Computed values

Compound	Case	Method	Remark	Segregation energy from a substitutional site in bulk W (negative if bound) (most stable site) [eV]
titanium at the [1-10] tilt Σ3 (112) symmetric coincidence-site-lattice grain boundary in BCC W	Γ = 1/0.74 atoms/nm²	r2SCAN	this method missed its lab check	0.15